With r²SCAN+D4, we obtain for BaMgAg (space group P4/nmm) a N(E) within ~0.4 eV of EF of 0.718 states/eV per atom. Calculations on substitutional Ni on the Co site (16-fold site) in HfCo5 (space group F-43m, No. 216) (1-in-20 replacement) with r2SCAN yield a N(E) within ~0.4 eV of EF of 1.029 states/eV per atom, a spin polarization near the Fermi level of -63.66 %, a total spin magnetic moment of the cell of 28.96 μB and a maximum local spin moment of 1.877 μB.